First-principles data

According to hybrid DFT (HSE06), Fe₃Sn in P6₃/mmc ([11̄00] axis strained uniaxially by -0.5%) has a computed band gap of 0.0 eV.

At the DFT (r2SCAN) level, CsLaTe₂ in P6₃/mmc shows a computed band gap of 2.0 eV.